formula, space group, system, method, remark, result, measured
Zr3Te(100)/TlInSe2(211) interface, -, -, r²SCAN+rVV10 with HSE06 band edges, this method failed a lab check: a barrier's change between two metals on one substrate, Schottky barrier to the conduction band 0.17 eV, -
orthorhombic IrLaB, "Cmce, No. 64", -, r²SCAN, -, main component Vzz of the EFG tensor at Ir 42.6 ×10²¹ V/m²; (Vxx − Vyy)/Vzz at the Ir site 0.98, -
FeRh2Pt, P4/mmm, -, r²SCAN+SOC, -, magnetocrystalline anisotropy energy per unit volume 0.59 MJ/m³; MCA energy 0.21 meV per magnetic atom; magnetic anisotropy field HK 1.7 T; hardness parameter κ 0.96; theoretical maximum energy product 160 kJ/m³, -
tetragonal InCrTi2, "P4/mmm, No. 123", -, r²SCAN+SOC, -, magnetocrystalline anisotropy energy per unit volume -0.056 MJ/m³; MCA energy -0.023 meV per magnetic atom, -
orthorhombic CoEu2BaO5, "Immm, No. 71", -, r²SCAN+U, -, lightness (L*) 42; CIELAB red-green coordinate a* 2; CIELAB b* -1; chroma (C*ab) 2, -
tetragonal CuLiCs2Cl6, "I4/mmm, No. 139", -, r²SCAN+rVV10 shifted to the HSE06 gap, -, direct absorption coefficient at 589 nm 47 per μm, -
monoclinic IrBiO4, "C2/c, No. 15", -, r²SCAN, -, 1D u_rms(Bi) at 0 K 0.032 Å; 1D u_rms(Ir) at 0 K 0.025 Å; 1D u_rms(O) at 0 K 0.056 Å, -
tetragonal Ga4AuPd3Sr2, "P-4m2, No. 115", -, r²SCAN, -, main component Vzz of the EFG tensor at Au 18.1 ×10²¹ V/m²; (Vxx − Vyy)/Vzz at the Au site 0.00, -
orthorhombic PbCaBa, "Pnma, No. 62", mobile electrons, r²SCAN+SOC, "The undoped crystal's own electrons and holes change the coefficient by 10 μV/K or more up to 10¹⁹ per cm³ at 600 K and up to 10²⁰ at 900 K, and the second set's often at heavier doping and lower temperature too. Those values hang on the gap, and on giving electrons and holes the same relaxation time. r2SCAN usually makes a gap too narrow", peak τ-scaled power factor σS²/τ at 300 K 7.8 ×10¹⁰ W/(m K² s), -
orthorhombic AgLaBaTeSe2, "Cmcm, No. 63", -, r²SCAN+rVV10 and r²SCAN, -, m*_pol (electron) 1.5 mₑ, -
rhombohedral PuK6O6, "R-3, No. 148", -, r²SCAN+U, -, absolute local spin moment on Pu including SOC 0.00 μB; total ms (with SOC) 0.00 μB per formula unit, -
open-framework elemental silicon (Si24), "Cmcm, No. 63", "Li in an interstitial position, growth conditions giving the lowest defect formation energy", r²SCAN with HSE06 band edges, -, "defect formation energy ΔHD,q (q = +1, EF = EV) -0.45 eV; defect formation energy ΔHD,q (q = 0, EF = EV) 0.56 eV", -
monoclinic caesium diuranate, "C2/m, No. 12", -, GW (G₀W₀@r²SCAN), -, theoretical band gap 3.72 eV, -
monoclinic Pa2MnNa2Se6, "C2/m, No. 12", -, r²SCAN+rVV10 shifted to the HSE06 gap, -, refractive index at 589 nm for light polarized nearly perpendicular to the ab plane 2.34; 589 nm refractive index along an indicatrix axis inclined at 36° to a 2.66; real part of the refractive index at 589 nm with the electric field 36° off the b axis 2.80, -
film of Ag3Sn(100) on ZnSiO3(100), -, -, r²SCAN+rVV10, this method failed a lab check: work of separation, W_sep 0.76 J/m², -
Fdd2 Ba3P4(100) on Pa-3 ZnSe2(100), -, -, r²SCAN+rVV10, -, W_sep 0.71 J/m²; interface dipole -1.95 eV, -
Mn2Ni2IrPtAl2, P-4m2, 193Ir Mössbauer spectrum, r²SCAN, -, quadrupole splitting ΔEQ of Ir 0.10 mm/s; main component Vzz of the EFG tensor at Ir 0.66 ×10²¹ V/m²; (Vxx − Vyy)/Vzz at the Ir site 0.00, -
BaMgO2, P4/nmm, "Ba on Mg's site, in the growth that favours it most", r²SCAN with HSE06 band edges, -, "defect formation energy ΔHD,q (q = 0, EF = EV) 2.30 eV", -
rhombohedral barium metaborate, "R-3c, No. 167", at a temperature of 300 K, r²SCAN, -, Γ_4ph as a percentage of Γ_total for heat-carrying phonons 9; percentage of lattice thermal conductivity from wave-like tunnelling 15, -
monoclinic In4HgBr4, "C2/m, No. 12", -, r²SCAN+rVV10, -, main component Vzz of the EFG tensor at Hg -16.6 ×10²¹ V/m²; (Vxx − Vyy)/Vzz at the Hg site 0.85; magnitude of the Hg quadrupole coupling constant 156 MHz; highest pure quadrupole resonance frequency of mercury 86.8 MHz, -
film of TiS2(0001) on trigonal GeO2(10-10), -, -, r²SCAN+rVV10, -, W_sep 0.25 J/m²; minimum interfacial distance 3.18 Å; interface dipole -0.04 eV, -
monoclinic Ir2NbTe6, "C2/m, No. 12", -, r²SCAN+rVV10, -, main component Vzz of the EFG tensor at Ir 9.07 ×10²¹ V/m²; (Vxx − Vyy)/Vzz at the Ir site 0.50; magnitude of the Ir quadrupole coupling constant 179 MHz; highest pure quadrupole resonance frequency of iridium 93.1 MHz, -
Bi4GeTe7, P-3m1, -, HSE06+SOC, -, Seebeck coefficient Sa of the undoped material at 600 K 0 uV/K; Seebeck coefficient Sa of the undoped material at 900 K -10 uV/K; intrinsic Scc(300 K) 146 uV/K; intrinsic Scc(600 K) 299 uV/K; intrinsic Scc(900 K) 260 uV/K, -
FeNi3Pd, P-1, -, r²SCAN+SOC, -, magnetocrystalline anisotropy energy per unit volume 0.45 MJ/m³; MCA energy 0.041 meV per magnetic atom; magnetic anisotropy field HK 1.0 T; hardness parameter κ 0.68; theoretical maximum energy product 239 kJ/m³, -
tetragonal GaPtMg6, "I4/mmm, No. 139", -, r²SCAN, -, main component Vzz of the EFG tensor at Pt -3.49 ×10²¹ V/m²; (Vxx − Vyy)/Vzz at the Pt site 0.00, -
Y2CoNi3P4, P-4m2, -, r²SCAN+SOC, -, mL(Y) with spins along the c direction -0.004 μB; orbital moment μL of Y for spins parallel to the a axis -0.003 μB; orbital moment μL of Co for spins parallel to the a axis 0.036 μB, -
tetragonal lanthanum copper oxysulfide, "P4/nmm, No. 129", r2SCAN-optimized structure, G₀W₀@PBE, -, theoretical band gap 3.04 eV, optical gap 3.1 eV (reflectivity)
zinc-blende ZnSe, F-43m, interstitial Ti, r²SCAN with HSE06 band edges, further charges may be stable, charge-state transition level (4+/3+) referenced to the VBM 0.16 eV; charge-state transition level (4+/3+) under the CBM 2.25 eV; charge-state transition level (3+/2+) referenced to the VBM 0.24 eV; charge-state transition level (3+/2+) under the CBM 2.18 eV, -
amorphous Ge7Se73Te20, -, -, r²SCAN with HSE06's shift, -, theoretical Tauc optical gap 1.347 eV; refractive index at 1550 nm 2.862, -
hexagonal In2SrN2, "P6_3/mmc, No. 194", holes in the valence band, r²SCAN+SOC, "The undoped crystal's own electrons and holes change the coefficient by 10 μV/K or more up to 10¹⁹ per cm³ at 900 K, and the second set's often at heavier doping and lower temperature too. Those values hang on the gap, and on giving electrons and holes the same relaxation time. r2SCAN usually makes a gap too narrow. HSE06 gives these bands a gap of 1.12 eV", Seebeck coefficient at 300 K and a carrier concentration of 1e+21 cm⁻³ 32 uV/K, -
rhombohedral Al2W3V3, "R32, No. 155", -, r²SCAN+SOC, -, magnetocrystalline anisotropy energy per unit volume -0.088 MJ/m³; MCA energy -0.021 meV per magnetic atom, -
monoclinic stannous iodide, "C2/m, No. 12", -, HSE06+SOC, -, intrinsic S at 900 K -417 uV/K, -